Compound & Case & Functional & Remark & Result \\
\hline
interstitial oxygen near the SiO$_{2}$/Si(110) heterointerface & depth 1.2 Å in Si (interface 2), bonded to 2 Si in charge state 0 and to 2 Si in charge state -2 & HSE06 hybrid DFT & one site in one model; one charge is only metastable; its rebonding leaves an atom further out short of a bond; this method missed its lab check & thermodynamic transition level ε(0/-2) relative to the Si valence band maximum 2.41 eV; (0/-2) charge transition level below the CBM of Si -1.28 eV; Fermi level above the amorphous SiO$_{2}$ VBM at which charge states 0 and -2 have equal formation energy 6.01 eV; E$_{C}$ − E$_{t}$ (0/-2, a-SiO$_{2}$) 1.47 eV \\
vacancy on the Si site near the interface of the HfO$_{2}$/SiO$_{2}$ layers on Si(001) & on the Si side, 4.4 Å from interface 1 (SiO$_{2}$ on the top (001) face of Si), site with 4 Si nearest neighbors & r2SCAN meta-GGA & one site in one model; a metastable level in HSE06; a nearby site is lower; a lower state of another sort isn't counted; a broken-symmetry spin state; the same calculation in HSE06 missed its lab check & thermodynamic transition level ε(+1/0) relative to the Si valence band maximum 0.14 eV \\
interstitial O near the interface of Hf0.5Zr0.5O2/SiO2 on Si(001) & 0.1 Å into the Si from interface 4, the lower (001) face of Si against SiO2, bonded to 2 Si at charge 0, bonded to 2 Si at charge -2 & HISS & one site in one model; one charge is only metastable; the defect moves or rebonds away from this site; not converged with the cell's size; the same calculation in HSE06 missed its lab check & thermodynamic transition level ε(0/-1) relative to the Si valence band maximum 2.45 eV \\